With revTPSS, we obtain for a neutral O interstitial in NaLi3S2 (space group Fd-3m) (24-atom cell) a total magnetic moment per cell of 2 μ_B and a largest local magnetic moment (spin contribution) of 0.350 μ_B.
With rVV10, we obtain for the Ge_In defect (4-fold site) in Zn3In2Te6 (space group P3m1, no. 156) (1 in 6) (remark: doubtful: the moment doesn't fit the electron count, so bands are partly filled on this k-mesh) a total magnetic moment per cell of 0.554 μ_B and a largest local magnetic moment (spin contribution) of 0.043 μ_B.
Calculations on the Cr_Mn defect in MgMnO2 (space group C2/m, no. 12) (1 in 8) with PBEsol yield a total magnetic moment per cell of 1.058 μ_B and a largest local magnetic moment (spin contribution) of 4.014 μ_B.
With r2SCAN, we obtain for a neutral Zn vacancy in CaZnF4 (space group C2/c) (24-atom cell) a total magnetic moment per cell of 2 μ_B and a largest local magnetic moment (spin contribution) of 0.195 μ_B.
With PBEsol, we obtain for the Co_Si defect (site 8 of 8) in ordered Sn0.2Si0.8 (space group R3m, no. 160) (1 in 32) (remark: doubtful) a total magnetic moment per cell of 0.111 μ_B and a largest local magnetic moment (spin contribution) of 0.077 μ_B.
With PBEsol, we obtain for the neutral V_Sr defect in Sr2HfTiO6 (space group I4/m, no. 87) (40-atom cell) (remark: doubtful) a total magnetic moment per cell of 0.431 μ_B and a largest local magnetic moment (spin contribution) of 0.030 μ_B.
Calculations on the Pb_Sb defect in a sheet of BiSbTe3 (under +3% of biaxial strain in its plane, 25% Pb) with LDA (remark: doubtful: the moment doesn't fit the electron count, so bands are partly filled on this k-mesh) yield a total magnetic moment per cell of 0.742 μ_B and a largest local magnetic moment (spin contribution) of 0.049 μ_B.
Calculations on the neutral V_Zn defect (site 4 of 4) in MgZn2O3 (space group P3m1, no. 156) (36-atom cell) with PBEsol (remark: doubtful: the moment doesn't fit the electron count, so bands are partly filled on this k-mesh) yield a total magnetic moment per cell of 1.279 μ_B and a largest local magnetic moment (spin contribution) of 0.251 μ_B.
Calculations on the Ta_Ge defect in HfGe2TiO8 (space group Cmmm, no. 65) (1 in 4) with RPBE (remark: doubtful) yield a total magnetic moment per cell of 0.333 μ_B and a largest local magnetic moment (spin contribution) of 0.117 μ_B.
With RPBE, we obtain for the Pb_Co defect in layered lithium cobalt dioxide (1 in 7) a total magnetic moment per cell of 0.999 μ_B and a largest local magnetic moment (spin contribution) of 0.152 μ_B.
With PBEsol, we obtain for the neutral V_As defect (site 2 of 3) in Mg3As2 (trimagnesium diarsenide) (space group P4_2/nmc, no. 137) (40-atom cell) (remark: doubtful: the moment doesn't fit the electron count, so bands are partly filled on this k-mesh) a total magnetic moment per cell of 0.557 μ_B and a largest local magnetic moment (spin contribution) of 0.018 μ_B.
With PBE, we obtain for the Se_Br defect in K2PtBr4 (potassium bromoplatinite) (space group P4/mmm, no. 123) (under +2.4% of biaxial strain in the (001) plane (on the ordered crystal's own axes), 12.5% Se) a total magnetic moment per cell of 1 μ_B and a largest local magnetic moment (spin contribution) of 0.274 μ_B.
With PBE+D3, we obtain for the neutral V_Au defect in ordered K0.5Rb0.5Au (space group Fm-3m, no. 225) (32-atom cell) (remark: doubtful) a total magnetic moment per cell of 0.149 μ_B and a largest local magnetic moment (spin contribution) of 0.012 μ_B.
Calculations on the Ti_Nb defect in LiNbO2 (lithium niobite) (space group P6_3/mmc, no. 194) (25% Ti) with LDA (remark: doubtful: the moment doesn't fit the electron count, so bands are partly filled on this k-mesh) yield a total magnetic moment per cell of 0.724 μ_B and a largest local magnetic moment (spin contribution) of 0.474 μ_B.
Calculations on the Cd_Na defect (site 1 of 2) in ordered K0.2Na0.8Cl (space group C2/m, no. 12) (1 in 12) with PBE (remark: doubtful: it relaxed to a cell whose proportions differ from the given one's by over 8%) yield a total magnetic moment per cell of 1 μ_B and a largest local magnetic moment (spin contribution) of 0.258 μ_B.
Calculations on a neutral Cu interstitial in Hf3ZrO8 (space group I-42m) (24-atom cell) with PBE yield a total magnetic moment per cell of 1 μ_B and a largest local magnetic moment (spin contribution) of 0.100 μ_B.
Calculations on the neutral V_Al defect (site 2 of 2) in Al3BN4 (space group P-42m, no. 111) (under +2.4% of biaxial strain in the (001) plane, 32-atom cell) with PBEsol yield a total magnetic moment per cell of 3 μ_B and a largest local magnetic moment (spin contribution) of 0.419 μ_B.
Calculations on the Pd_Cu defect in Cu2InAlO4 (space group C2/m, no. 12) (12.5% Pd) with PBEsol+U yield a total magnetic moment per cell of 1 μ_B and a largest local magnetic moment (spin contribution) of 0.412 μ_B.
Calculations on the neutral V_Si defect (site 1 of 5) in SnSi13 (space group R3, no. 146) (42-atom cell) with mBJ (remark: doubtful) yield a total magnetic moment per cell of 0.500 μ_B and a largest local magnetic moment (spin contribution) of 0.035 μ_B.
With BLYP, we obtain for the B_C defect in Na2PdC2 (space group P-3m1, no. 164) (under -1.2% of biaxial strain in the (0001) plane (on the ordered crystal's own axes), 8.33% B) a total magnetic moment per cell of 0.999 μ_B and a largest local magnetic moment (spin contribution) of 0.246 μ_B.
Calculations on the neutral Ar_i defect in VOCl (vanadium oxymonochloride) (space group Pmmn, no. 59) (under +1.5% of biaxial strain in the (001) plane, 24-atom cell) with r2SCAN+D3(BJ)-ATM yield a total magnetic moment per cell of 16 μ_B and a largest local magnetic moment (spin contribution) of 1.557 μ_B.
Calculations on the Ge_Ga defect (site 1 of 2) in GaSe (gallium monoselenide) (space group P-6m2, no. 187) (1 in 16) with LDA (remark: doubtful: the moment doesn't fit the electron count, so bands are partly filled on this k-mesh) yield a total magnetic moment per cell of 0.578 μ_B and a largest local magnetic moment (spin contribution) of 0.068 μ_B.
With revPBE, we obtain for the neutral Ga_P defect in ordered Ga0.5Al0.5P (space group P-4m2, no. 115) (32-atom cell) (remark: doubtful: the moment doesn't fit the electron count, so bands are partly filled on this k-mesh) a total magnetic moment per cell of 0.888 μ_B and a largest local magnetic moment (spin contribution) of 0.124 μ_B.
With PBEsol, we obtain for the neutral V_O defect (site 4 of 6) in Ba2SrTi3O9 (space group P4mm, no. 99) (30-atom cell) (remark: doubtful: the moment doesn't fit the electron count, so bands are partly filled on this k-mesh) a total magnetic moment per cell of 0.959 μ_B and a largest local magnetic moment (spin contribution) of 0.056 μ_B.